Calculated properties

ZrGe2O6 (C2/c, monoclinic), p-type conduction; r2SCAN + spin-orbit coupling; Seebeck coefficient (1e+18 cm⁻³ doping, 900 K) 825 μV K⁻¹; Seebeck coefficient (1e+19 cm⁻³ doping, 900 K) 627 μV K⁻¹; Seebeck coefficient (1e+20 cm⁻³ doping, 900 K) 429 μV K⁻¹; Seebeck coefficient (1e+21 cm⁻³ doping, 900 K) 234 μV K⁻¹